Relaxed structures from a DFT study of these cases:
- a parallel bilayer of GaSe-type AlS in AbbA BccB stacking; sites lettered from the bottom, anions in capitals
- a parallel bilayer of GaSe-type AlS midway between AbbA BccB and AbbA CaaC stacking; sites lettered from the bottom, anions in capitals
- a parallel bilayer of GaSe-type AlS in AbbA AbbA stacking; sites lettered from the bottom, anions in capitals
- a parallel bilayer of GaSe-type AlS sliding from AbbA BccB to AbbA CaaC stacking; sites lettered from the bottom, anions in capitals
- a parallel bilayer of GaSe-type AlS with its upper layer shifted 1/6 of the cell's long diagonal from AbbA AbbA stacking; sites lettered from the bottom, anions in capitals
- a parallel bilayer of GaSe-type AlS with its upper layer shifted 5/12 of the cell's long diagonal from AbbA AbbA stacking; sites lettered from the bottom, anions in capitals

They can include metastable forms, forms that only their symmetry keeps from distorting, and reference structures, such as a clean host or a free molecule. Many lattices were held, and may come from another functional.

A free-standing sheet (4 Al and 4 S atoms), relaxed in r2SCAN+rVV10:
8
Lattice="3.0805 -1.7785 0 3.0805 1.7785 0 0 0 27" pbc="T T F"
S 0 0 6.891
Al 2.054 0 7.941
Al 2.054 0 10.529
S 0 0 11.579
S 0 0 15.421
Al 2.054 0 16.471
Al 2.054 0 19.059
S 0 0 20.109

A free-standing sheet (4 Al and 4 S atoms), relaxed in r2SCAN+rVV10 with the layers' lateral shift held:
8
Lattice="3.0805 -1.7785 0 3.0805 1.7785 0 0 0 27" pbc="T T F"
S 0.012 0 7.024
Al 2.065 0 8.074
Al 2.044 0 10.662
S 6.148 0 11.711
S 1.039 0 15.289
Al 3.09 0 16.338
Al 3.07 0 18.926
S 1.016 0 19.976

A free-standing sheet (4 Al and 4 S atoms), relaxed in r2SCAN+rVV10:
8
Lattice="3.0805 -1.7785 0 3.0805 1.7785 0 0 0 27" pbc="T T F"
S 0 0 7.181
Al 2.054 0 8.23
Al 2.054 0 10.819
S 0 0 11.867
S 2.054 0 15.133
Al 4.107 0 16.181
Al 4.107 0 18.77
S 2.054 0 19.82

A free-standing sheet (4 Al and 4 S atoms), relaxed in r2SCAN+rVV10 with the layers' lateral shift held:
8
Lattice="3.0805 -1.7785 0 3.0805 1.7785 0 0 0 27" pbc="T T F"
S 6.156 0 7.158
Al 2.048 0 8.207
Al 2.058 0 10.796
S 0.006 0 11.844
S 2.562 0 15.156
Al 4.618 0 16.204
Al 4.624 0 18.793
S 2.571 0 19.843

A free-standing sheet (4 Al and 4 S atoms), relaxed in r2SCAN+rVV10 with the layers' lateral shift held:
8
Lattice="3.0805 -1.7785 0 3.0805 1.7785 0 0 0 27" pbc="T T F"
S 6.16 0 7.13
Al 2.053 0 8.179
Al 2.055 0 10.769
S 0.001 0 11.817
S 3.081 0 15.183
Al 5.135 0 16.231
Al 5.133 0 18.821
S 3.08 0 19.87

A free-standing sheet (2 Al and 2 S atoms), relaxed in r2SCAN+rVV10:
4
Lattice="3.0805 -1.7785 0 3.0805 1.7785 0 0 0 27" pbc="T T F"
S 0 0 11.156
Al 2.054 0 12.206
Al 2.054 0 14.794
S 0 0 15.844

A free-standing sheet (2 Al and 2 S atoms), relaxed in r2SCAN+rVV10:
4
Lattice="3.0589 -1.7785 0 3.0589 1.7785 0 0 0 19" pbc="T T F"
S 6.116 0 7.149
Al 2.042 0 8.205
Al 2.042 0 10.795
S 6.116 0 11.851

A free-standing sheet (4 Al and 4 S atoms), relaxed in rev-vdW-DF2:
8
Lattice="3.0885 -1.7832 0 3.0885 1.7832 0 0 0 27" pbc="T T F"
S 0 0 6.908
Al 2.059 0 7.977
Al 2.059 0 10.567
S 0 0 11.637
S 0 0 15.363
Al 2.059 0 16.433
Al 2.059 0 19.023
S 0 0 20.092

A free-standing sheet (4 Al and 4 S atoms), relaxed in rev-vdW-DF2 with the layers' lateral shift held:
8
Lattice="3.0885 -1.7832 0 3.0885 1.7832 0 0 0 27" pbc="T T F"
S 0.015 0 7.03
Al 2.074 0 8.099
Al 2.046 0 10.689
S 6.161 0 11.758
S 1.045 0 15.242
Al 3.1 0 16.311
Al 3.075 0 18.901
S 1.016 0 19.97

A free-standing sheet (4 Al and 4 S atoms), relaxed in rev-vdW-DF2:
8
Lattice="3.0885 -1.7832 0 3.0885 1.7832 0 0 0 27" pbc="T T F"
S 0 0 7.186
Al 2.059 0 8.255
Al 2.059 0 10.845
S 0 0 11.914
S 2.059 0 15.086
Al 4.118 0 16.155
Al 4.118 0 18.745
S 2.059 0 19.814

A free-standing sheet (4 Al and 4 S atoms), relaxed in rev-vdW-DF2 with the layers' lateral shift held:
8
Lattice="3.0885 -1.7832 0 3.0885 1.7832 0 0 0 27" pbc="T T F"
S 6.171 0 7.158
Al 2.053 0 8.227
Al 2.065 0 10.817
S 0.007 0 11.887
S 2.568 0 15.113
Al 4.629 0 16.183
Al 4.637 0 18.773
S 2.578 0 19.842

A free-standing sheet (4 Al and 4 S atoms), relaxed in rev-vdW-DF2 with the layers' lateral shift held:
8
Lattice="3.0885 -1.7832 0 3.0885 1.7832 0 0 0 27" pbc="T T F"
S 6.176 0 7.136
Al 2.058 0 8.205
Al 2.061 0 10.795
S 0.001 0 11.864
S 3.09 0 15.136
Al 5.149 0 16.205
Al 5.146 0 18.795
S 3.087 0 19.864

A free-standing sheet (2 Al and 2 S atoms), relaxed in rev-vdW-DF2:
4
Lattice="3.0885 -1.7832 0 3.0885 1.7832 0 0 0 27" pbc="T T F"
S 0 0 11.136
Al 2.059 0 12.205
Al 2.059 0 14.795
S 0 0 15.864

A free-standing sheet (2 Al and 2 S atoms), relaxed in rev-vdW-DF2:
4
Lattice="3.0669 -1.7832 0 3.0669 1.7832 0 0 0 19" pbc="T T F"
S 6.131 0 7.13
Al 2.047 0 8.205
Al 2.047 0 10.795
S 6.131 0 11.87

A free-standing sheet (4 Al and 4 S atoms), relaxed in optB86b-vdW:
8
Lattice="3.0843 -1.7807 0 3.0843 1.7807 0 0 0 27" pbc="T T F"
S 0 0 6.904
Al 2.056 0 7.976
Al 2.056 0 10.565
S 0 0 11.639
S 0 0 15.361
Al 2.056 0 16.435
Al 2.056 0 19.024
S 0 0 20.096

A free-standing sheet (4 Al and 4 S atoms), relaxed in optB86b-vdW with the layers' lateral shift held:
8
Lattice="3.0843 -1.7807 0 3.0843 1.7807 0 0 0 27" pbc="T T F"
S 0.015 0 7.023
Al 2.071 0 8.095
Al 2.043 0 10.685
S 6.152 0 11.758
S 1.044 0 15.242
Al 3.097 0 16.315
Al 3.07 0 18.905
S 1.014 0 19.977

A free-standing sheet (4 Al and 4 S atoms), relaxed in optB86b-vdW:
8
Lattice="3.0843 -1.7807 0 3.0843 1.7807 0 0 0 27" pbc="T T F"
S 0 0 7.175
Al 2.056 0 8.247
Al 2.056 0 10.837
S 0 0 11.91
S 2.056 0 15.09
Al 4.112 0 16.163
Al 4.112 0 18.753
S 2.056 0 19.825

A free-standing sheet (4 Al and 4 S atoms), relaxed in optB86b-vdW with the layers' lateral shift held:
8
Lattice="3.0843 -1.7807 0 3.0843 1.7807 0 0 0 27" pbc="T T F"
S 6.162 0 7.147
Al 2.05 0 8.22
Al 2.062 0 10.81
S 0.007 0 11.882
S 2.565 0 15.118
Al 4.623 0 16.19
Al 4.631 0 18.78
S 2.575 0 19.853

A free-standing sheet (4 Al and 4 S atoms), relaxed in optB86b-vdW with the layers' lateral shift held:
8
Lattice="3.0843 -1.7807 0 3.0843 1.7807 0 0 0 27" pbc="T T F"
S 6.167 0 7.125
Al 2.055 0 8.198
Al 2.058 0 10.788
S 0.001 0 11.86
S 3.085 0 15.14
Al 5.142 0 16.212
Al 5.139 0 18.802
S 3.083 0 19.875

A free-standing sheet (2 Al and 2 S atoms), relaxed in optB86b-vdW:
4
Lattice="3.0843 -1.7807 0 3.0843 1.7807 0 0 0 27" pbc="T T F"
S 0 0 11.133
Al 2.056 0 12.205
Al 2.056 0 14.795
S 0 0 15.867

A free-standing sheet (2 Al and 2 S atoms), relaxed in optB86b-vdW:
4
Lattice="3.0627 -1.7807 0 3.0627 1.7807 0 0 0 19" pbc="T T F"
S 6.123 0 7.127
Al 2.044 0 8.205
Al 2.044 0 10.795
S 6.123 0 11.873

A free-standing sheet (4 Al and 4 S atoms), relaxed in LDA:
8
Lattice="3.0426 -1.7566 0 3.0426 1.7566 0 0 0 27" pbc="T T F"
S 0 0 6.926
Al 2.028 0 7.997
Al 2.028 0 10.571
S 0 0 11.644
S 0 0 15.356
Al 2.028 0 16.429
Al 2.028 0 19.003
S 0 0 20.074

A free-standing sheet (4 Al and 4 S atoms), relaxed in LDA with the layers' lateral shift held:
8
Lattice="3.0426 -1.7566 0 3.0426 1.7566 0 0 0 27" pbc="T T F"
S 0.01 0 7.053
Al 2.038 0 8.125
Al 2.019 0 10.699
S 6.074 0 11.772
S 1.024 0 15.228
Al 3.051 0 16.301
Al 3.034 0 18.875
S 1.005 0 19.947

A free-standing sheet (4 Al and 4 S atoms), relaxed in LDA:
8
Lattice="3.0426 -1.7566 0 3.0426 1.7566 0 0 0 27" pbc="T T F"
S 0 0 7.239
Al 2.028 0 8.311
Al 2.028 0 10.885
S 0 0 11.958
S 2.028 0 15.042
Al 4.057 0 16.115
Al 4.057 0 18.689
S 2.028 0 19.761

A free-standing sheet (4 Al and 4 S atoms), relaxed in LDA with the layers' lateral shift held:
8
Lattice="3.0426 -1.7566 0 3.0426 1.7566 0 0 0 27" pbc="T T F"
S 6.079 0 7.206
Al 2.022 0 8.278
Al 2.035 0 10.852
S 0.007 0 11.925
S 2.531 0 15.075
Al 4.561 0 16.148
Al 4.568 0 18.722
S 2.54 0 19.794

A free-standing sheet (4 Al and 4 S atoms), relaxed in LDA with the layers' lateral shift held:
8
Lattice="3.0426 -1.7566 0 3.0426 1.7566 0 0 0 27" pbc="T T F"
S 6.083 0 7.181
Al 2.026 0 8.253
Al 2.031 0 10.827
S 0.002 0 11.9
S 3.044 0 15.1
Al 5.073 0 16.173
Al 5.069 0 18.747
S 3.041 0 19.819

A free-standing sheet (2 Al and 2 S atoms), relaxed in LDA:
4
Lattice="3.0426 -1.7566 0 3.0426 1.7566 0 0 0 27" pbc="T T F"
S 0 0 11.142
Al 2.028 0 12.214
Al 2.028 0 14.786
S 0 0 15.858

A free-standing sheet (2 Al and 2 S atoms), relaxed in LDA:
4
Lattice="3.0213 -1.7566 0 3.0213 1.7566 0 0 0 19" pbc="T T F"
S 6.04 0 7.135
Al 2.017 0 8.213
Al 2.017 0 10.787
S 6.04 0 11.865

A free-standing sheet (4 Al and 4 S atoms), relaxed in r2SCAN+rVV10 with the layers' lateral shift held:
8
Lattice="3.0805 -1.7785 0 3.0805 1.7785 0 0 0 27" pbc="T T F"
S 3.08 1.765 7.096
Al 2.053 -0.013 8.145
Al 2.055 0.012 10.734
S 3.081 -1.764 11.783
S 3.081 0.43 15.217
Al 5.135 0.433 16.266
Al 5.133 0.457 18.855
S 3.08 0.458 19.904
